Calculated properties

According to r²SCAN+rVV10, C6H16Cl4MnN2 [P2_1/m] has an average spin moment ms per Mn site including the moments it induces of 5 μB.
At the r²SCAN+U level, Ag2EuBaSe2F2 [P4mm] shows an average spin moment ms per Eu site including the moments it induces of 6.99 μB.
According to r²SCAN+rVV10, AuGdBaSe3 [Cmcm] has an average spin moment ms per Gd site including the moments it induces of 7 μB.
According to DFT (r2SCAN), IrInMg2O6 [R3] has an average spin moment ms per Ir site including the moments it induces of 1.91 μB.
According to r²SCAN+U, Ag2CrO6P [C2/m] has an average spin moment ms per Cr site including the moments it induces of 1 μB.
At the DFT (r2SCAN) level, MnCaSrS3 [Pnma] shows an average spin moment ms per Mn site including the moments it induces of 4.88 μB.
According to r²SCAN+U, EuHBr [P4/nmm] has an average spin moment ms per Eu site including the moments it induces of 6.99 μB.
At the DFT (r2SCAN) level, CrZnAl2 [I-4m2] (remark: With all its spins parallel, the crystal lies 39 meV per spin above this order in r2SCAN, which is far less than in the model. So its spins don't follow the model, and none of these values can be relied on) shows an average spin moment ms per Cr site including the moments it induces of 2.84 μB.
At the DFT (r2SCAN) level, MgFe2O5 [Cmcm] shows an average spin moment ms per Fe site including the moments it induces of 3.6 μB.
At the r²SCAN+U level, PbEu [P4/mmm] shows an average spin moment ms per Eu site including the moments it induces of 7.11 μB.
According to r²SCAN+rVV10, Ir2BaF12 [P-1] has an average spin moment ms per Ir site including the moments it induces of 2 μB.
According to DFT (r2SCAN), Fe2Sr2Ge2C [C2/m] has an average spin moment ms per Fe site including the moments it induces of 1.87 μB.
At the r²SCAN+U+rVV10 level, Mn(OH)Br [C2/m] shows an average spin moment ms per Mn site including the moments it induces of 5 μB.
At the DFT (r2SCAN) level, W2AlMnO8 [P-1] shows an average spin moment ms per Mn site including the moments it induces of 4.81 μB.
At the DFT (r2SCAN) level, Mg6MnFeO8 [P4/mmm] shows an average spin moment ms per Mn site including the moments it induces of 4.88 μB and an average spin moment ms per Fe site including the moments it induces of 3.88 μB.
According to DFT (r2SCAN), CoMnCaC2 [I-4m2] (remark: With all its spins parallel, the crystal lies 2.6 meV per spin above this order in r2SCAN, which is far less than in the model. So its spins don't follow the model, and none of these values can be relied on) has an average spin moment ms per Mn site including the moments it induces of 1.8 μB and an average spin moment ms per Co site including the moments it induces of 0.43 μB.
According to DFT (r2SCAN), SrPdS2O8 [R-3] has an average spin moment ms per Pd site including the moments it induces of 2 μB.
At the DFT (r2SCAN) level, MnMgSbO6 [P-31c] shows an average spin moment ms per Mn site including the moments it induces of 1.99 μB.
At the DFT (r2SCAN) level, BaCoSb2 [Cmcm] (remark: With all its spins parallel, the crystal lies 38 meV per spin above this order in r2SCAN+rVV10, which is far less than in the model. So its spins don't follow the model, and none of these values can be relied on) shows an average spin moment ms per Co site including the moments it induces of 1 μB.
According to r²SCAN+U, Sr4CoRe2O12 [R-3m] has an average spin moment ms per Co site including the moments it induces of 3 μB.
According to DFT (r2SCAN), Pa2AlMnO8 [C2/m] has an average spin moment ms per Mn site including the moments it induces of 4 μB.
According to r²SCAN+U, CrCoF5 [Immm] has an average spin moment ms per Co site including the moments it induces of 3 μB and an average spin moment ms per Cr site including the moments it induces of 3 μB.
According to DFT (r2SCAN), double perovskite MnNiNd2O6 has an average spin moment ms per Ni site including the moments it induces of 1.83 μB and an average spin moment ms per Mn site including the moments it induces of 3.15 μB.
At the r²SCAN+U level, VRb2F6 [Immm] shows an average spin moment ms per V site including the moments it induces of 1 μB.
At the DFT (r2SCAN) level, GaV2Te4 [C2/m] shows an average spin moment ms per V site including the moments it induces of 2.07 μB.
According to r²SCAN+U, HfNiTeO6 [P-31c] has an average spin moment ms per Ni site including the moments it induces of 2 μB.
According to r²SCAN+U, VAl4O7 [Cmcm] has an average spin moment ms per V site including the moments it induces of 3 μB.
According to DFT (r2SCAN), Cu2LaBa2TlO7 [Pmm2] has an average spin moment ms per Cu site including the moments it induces of 0.61 μB.
According to DFT (r2SCAN), 6H-perovskite Ru2CeBa3O9 has an average spin moment ms per Ru site including the moments it induces of 1.36 μB.
At the r²SCAN+U level, Sr2CuP2O8 [C2/m] shows an average spin moment ms per Cu site including the moments it induces of 1 μB.
According to r²SCAN+U, MoO(PO4) [Cc] has an average spin moment ms per Mo site including the moments it induces of 1 μB.
At the r²SCAN+U level, CaMn2O10P2 [Fddd] shows an average spin moment ms per Mn site including the moments it induces of 3 μB.